Calculated properties

formula; symmetry; system; theory; remark; result
Fe5As; Cmmm; -; PBEsol; -; "DOS near E_F (about ±0.2 eV) 0.855 states/eV per atom; spin polarization P close to the Fermi level 12.13 %; arithmetic mean of the Voigt and Reuss shear moduli 81.87 GPa; Young's modulus (Voigt–Reuss–Hill average) 214.9 GPa; largest on-site spin moment 2.341 Bohr magnetons; Voigt-Reuss-Hill Poisson ratio ν_VRH 0.312"
NiAgAl2(1 1 0) slab; #123; 8.2 Å slab; r2SCAN; doubtful; DOS near E_F (about ±0.2 eV) 0.435 states/eV per atom